At the LDA level, AlC2SiTi4 in P-6m2 shows a DOS within ~0.2 eV of EF of 0.401 states/eV per atom.
At the PBEsol level, titanite-type CaGe2O5 in C2/c (-3% uniaxial strain along [010]) shows a lowest q = 0 optical phonon frequency ν_opt (minus sign if imaginary) of 81.94 cm⁻¹, a ⟨ε∞⟩ of 3.856 and an orientationally averaged refractive index in the long-wavelength limit of 1.964.
At the MACE-MPA-0 (machine-learned potential) level, Ir2Nb3Zr3 in R32 shows an E_f of -0.4 eV/atom.
According to PBEsol, CdClIMgO2Pb in Cm has a Debye temperature from elastic constants of 187.4 K.
According to r²SCAN, Y4AsP2Te in Cmmm (remark: without LO-TO splitting) has an ω_max(Γ) of 272 cm⁻¹.
At the HSE06 level, Br6GaRb2Y in R-3 (remark: doubtful: the cell is unstable against strain in DFT) shows a second-order elastic constant C11 of 22.99 GPa, a second-order elastic constant C12 of 14.22 GPa, a second-order elastic constant C13 of 9.56 GPa, a second-order elastic constant C33 of 15.37 GPa and a second-order elastic constant C44 of 1.50 GPa.
According to PBEsol, F6FeTa in Fm-3m (uniaxial strain ∥ [001]: +2%) has a DOS within ~0.2 eV of EF of 0.603 states/eV per atom, a degree of spin polarisation around EF of -100 %, a largest atomic spin magnetic moment of 3.267 Bohr magnetons, a strain energy per atom of 2.342 meV per atom and a uniaxial tensile stress (negative in compression) of 2.168 GPa.
At the PBEsol level, Cs2ThBr5I in I4mm (+1.6% uniaxial strain along [100]) shows a cell volume per atom of 40 A^3/atom.